[r²SCAN] NbCu3Se3Te (R3m, No. 160): electron effective mass m* = 1.03 m_0
[r²SCAN+D3(BJ)-ATM] AgYBaS2Te (Cmcm, No. 63): electron effective mass m* = 0.82 m_0
[r²SCAN] CdHg2Zn2S5 (R3m): electron effective mass m* = 0.11 m_0
[GGA-PBEsol] Cd2SrCs2S4 (C2/m, No. 12): electron effective mass m* = 0.27 m_0
[r²SCAN] Pb4SnSe5 (C2/m) (remark: doubtful): electron effective mass m* = 0.13 m_0
[GGA-PBEsol] Pb2BO3Br (P321): electron effective mass m* = 0.93 m_0
[LDA] InKO2 (P-3m1, No. 164): electron effective mass m* = 0.30 m_0
[r²SCAN] GeCdZn5Se7 (R3m) (remark: doubtful): electron effective mass m* = 0.81 m_0
[r²SCAN+rVV10] Ir3P3I5Cl (P31m, No. 157) (remark: doubtful: the gap is so narrow that the bands may be inverted): electron effective mass m* = 0.39 m_0
[GGA-PBEsol] Sr2ZnPbS4 (P2/m): electron effective mass m* = 0.28 m_0
[GLLB-SC] ZrTeS4 (C2/m, No. 12) (remark: doubtful): electron effective mass m* = 0.31 m_0
[PBEsol+D3] Pb2RbCsI6 (Pmn21, No. 31): electron effective mass m* = 0.49 m_0
[GGA-PBEsol] ZnAuCsSe2 (Cmme, No. 67) (remark: doubtful): electron effective mass m* = 0.29 m_0
[r²SCAN] Sr2SiO4 (I4/mmm): electron effective mass m* = 0.54 m_0
[HSE] Ga2Al2PSb3 (Amm2) (remark: doubtful: the gap is so narrow that the bands may be inverted): electron effective mass m* = 0.10 m_0
[r²SCAN] SrZnGeS4 (I-4): electron effective mass m* = 0.59 m_0